crystal & system & functional & remark & N 1s BE shift (ref. N bonded to 2 C and Zr in TEMAZ gas) [eV] \\
\hline
dehydrated amorphous SiO$_2$ with strained, exposed Si sites and 1.4 free OH/nm² & N atom (in C9H24N3Zr; bonded to 2 C and Zr; N-C 1.44 to 1.45 Å, N-Zr 2.04 Å) of reacted Zr(NEtMe)4 (split into C9H24N3Zr (on O and Si) and C3H8N (on Si)), adsorbate coverage of 0.69 per nm² & PBEsol ΔSCF on r²SCAN+rVV10 geometries & not checked against measurements; one small patch, and a learned potential made the glass; the surface is metastable, as it has a lower form; other products may be lower & 0.24 \\